{"formula": "Cs2Co2PtTe6(100) surface", "sg": "P21/c", "case": "spin polarisation off", "xc": "DFT (PBEsol)", "ionization potential [eV]": 1.0}
{"formula": "K2MnV2O7", "sg": "P-421m", "case": "(001) surface", "xc": "r²SCAN+U", "ionization potential [eV]": 3.5}
{"formula": "MgBeMn2Ga3AlMo3O16(11-20) surface", "sg": "P3m1", "xc": "DFT (r2SCAN)", "ionization potential [eV]": 5.0}
{"formula": "ZrTeO4(110) surface", "sg": "C2/c", "xc": "DFT (r2SCAN)", "ionization potential [eV]": 5.4}
{"formula": "CoAsS", "sg": "Pmn21", "case": "(110) surface, no spin", "xc": "DFT (r2SCAN)", "ionization potential [eV]": 5.2}
{"formula": "Ca6Pd3RhO12(10-1) surface", "sg": "P-1", "xc": "DFT (r2SCAN)", "ionization potential [eV]": 3.5}
{"formula": "TaNS(0001) surface", "sg": "R-3m", "xc": "DFT (r2SCAN)", "ionization potential [eV]": 6.7}
{"formula": "aragonite CaCO3", "sg": "Pnma", "case": "(102) surface", "xc": "DFT (r2SCAN)", "ionization potential [eV]": 5.9}